DFT results

| crystal | symmetry | system | theory | remark | hole effective mass mh* harmonically averaged over directions [m_e] |
|---|---|---|---|---|---|
| Sc3GaAlN5 | I4mm | +1.5% biaxial strain in the (001) plane, other dimensions held | PBEsol | doubtful: the gap is so narrow that the bands may be inverted | 0.308 |
| ScCuTe2 | P3m1, trigonal | - | PBE | doubtful: the gap is so narrow that the bands may be inverted | 0.210 |